Computed values

According to rev-vdW-DF2, C6H14N8NiO2 (space group P2_1/c) (under 2 GPa) (remark: doubtful) has a harmonic average of the effective mass of holes over crystal directions of 6.654 m₀. At the PBEsol level, Cu2O4ScY (space group P-3m1) ((0001)-plane biaxial strain: -1.2%) (remark: doubtful) shows a harmonic average of the effective mass of holes over crystal directions of 1.730 m₀. At the N12-SX level, C2ClNO (space group P-1) (under 1.5 GPa) (remark: doubtful) shows a harmonic average of the effective mass of holes over crystal directions of 3.540 m₀. At the mTASK level, Ba2SrTe3 (space group P-3m1) (using the SrPb2Te3 cell parameters) shows a harmonic average of the effective mass of holes over crystal directions of 0.401 m₀. According to rVV10, C18H10Cl2O2S2 (space group P2_1/c) has a harmonic average of the effective mass of holes over crystal directions of 3.055 m₀. According to PBEsol, Br2Cl2H2LiRb (space group C2) (+2.4% axial strain in the [010] direction) has a harmonic average of the effective mass of holes over crystal directions of 1.364 m₀. At the optPBE-vdW level, AgScSrTe3 (space group P2_1/m) shows a harmonic average of the effective mass of holes over crystal directions of 0.311 m₀. According to PBEsol, O5Sc2Sr2 (space group C2/m) has a harmonic average of the effective mass of holes over crystal directions of 1.377 m₀.